Computed values

Calculations on Fe_4 on OH-covered monoclinic HfO2(-111) (terminal OH: 2.3 nm⁻², bridging OH: 2.3 nm⁻²) (best structure from the search, no reaction with the substrate) with HSE06+D3(BJ)//r2SCAN+rVV10 (remark: the same calculation in r2SCAN+rVV10 missed its lab check) yield a binding energy per atom against isolated adatoms (positive if bound) of 0.42 eV, a binding energy per atom against free atoms (positive if bound) of 2.04 eV and an energy to split into adsorbed clusters of 2 and 2 atoms of 0.71 eV.
With RPBE, we obtain for a 3-atom Ir cluster on Mo(110), with half a layer of O in threefold hollows (2×1) (lowest form found, including any reaction with the surface) (remark: the same calculation in r2SCAN+rVV10 missed its lab check; may include a change of the surface itself; it reacts with the surface, and a lower structure may well be missing) a binding energy per atom against isolated adatoms (positive if bound) of 0.48 eV.
Calculations on Sb ad-cluster of 3 atoms on Ag(111) (best structure from the search, no reaction with the substrate) with GGA-PBEsol (remark: the same calculation in r2SCAN+rVV10 missed its lab check) yield a binding energy per atom against isolated adatoms (positive if bound) of 0.44 eV, an energy to detach one atom as an isolated adatom of 0.85 eV and a binding energy per atom against free atoms (positive if bound) of 3.43 eV.
With HSE06+D3(BJ)//r2SCAN+rVV10, we obtain for Mg 2-mer on Si(111) with a complete CH3 termination of one CH3 on every top Si atom (best structure from the search, no reaction with the substrate) (remark: the same calculation in r2SCAN+rVV10 missed its lab check) a binding energy per atom against isolated adatoms (positive if bound) of 0.09 eV, an energy to detach one atom as an isolated adatom of 0.18 eV and a binding energy per atom against free atoms (positive if bound) of 0.31 eV.
Calculations on a 2-atom titanium cluster adsorbed on the α-cristobalite SiO2(101) surface bearing 2.4 trimethylsiloxy and 2.4 OH groups per nm² (best structure from the search, no reaction with the substrate) with r2SCAN+rVV10 (remark: this method missed its lab check; may include a change of the surface itself; an atom lies within the surface; rests on an intact structure that is metastable against reacting with the surface; the flat form may be barely stable, or a saddle) yield a binding energy per atom against isolated adatoms (positive if bound) of 1.20 eV, an energy to detach one atom as an isolated adatom of 2.41 eV, an energy per atom relative to the bulk metal of 2.89 eV and a binding energy per atom against free atoms (positive if bound) of 1.99 eV.
Calculations on a 3-atom Al cluster on W(110), with half a layer of O in threefold hollows (2×1) (lowest form found, including any reaction with the surface) with r2SCAN+rVV10 (remark: this method missed its lab check; it reacts with the surface, and a lower structure may well be missing) yield a binding energy per atom against isolated adatoms (positive if bound) of 0.75 eV, an energy per atom relative to the bulk metal of -0.37 eV and a binding energy per atom against free atoms (positive if bound) of 4.11 eV.
With rev-vdW-DF2, we obtain for a 3-atom Zn cluster on bare GaN(10-10) (lowest form found, unreacted with the surface) (remark: the same calculation in r2SCAN+rVV10 missed its lab check; the flat form isn't level) a binding energy per atom against isolated adatoms (positive if bound) of 0.04 eV, an energy to detach one atom as an isolated adatom of 0.17 eV, an energy per atom relative to the bulk metal of 0.22 eV and a binding energy per atom against free atoms (positive if bound) of 0.88 eV.